Simulation summary

[HSE06] Al_Mo in free-standing monolayer 2H-MoS₂ (remark: such sites, shapes and spins missed their lab check): d_NN(Al–S), q = +1 = 2.38 Å, Bader charge of the Al atom in charge state +1 = 2.35 e, d_NN(Al–S), q = 0 = 2.40 Å, Bader charge of the Al atom in charge state 0 = 2.36 e, d_NN(Al–S), q = -1 = 2.38 Å, Bader charge of the Al atom in charge state -1 = 2.37 e